Calculations on the (010) surface of Cs6TlPb5Br18 (space group P-1) with r2SCAN+rVV10 (remark: perhaps lowered by a distortion) yield a surface formation energy of 0.23 J m-2.

With r2SCAN+rVV10, we obtain for the (0001) CsAgPt₃Se₄ surface (space group P6/mmm, No. 191) (remark: may be polar) a surface formation energy of 0.38 J m-2.